First-principles data

Q: What does HSE06 on r²SCAN geometries give for zinc-blende SiC (3C, F-43m) with 6.25% Ti substitution on the Si sublattice (3.0×10²¹ dopants/cm³) (periodic dopants in charge state q = 0, undoped lattice parameters from r2SCAN, w/o SOC) (remark: not checked against measurements)?
A: The mean energy of the second-lowest Ti d level in the conduction band (above the valence band edge) is 4.01 eV, the bottom of the second-lowest Ti d level in the conduction band (above the valence band edge) is 3.66 eV, the top of the second-lowest Ti d level in the conduction band (above the valence band edge) is 4.16 eV, the filling of the second-lowest Ti d level in the conduction band is 0.0 % and the share on Ti of the second-lowest Ti d level in the conduction band is 70 %.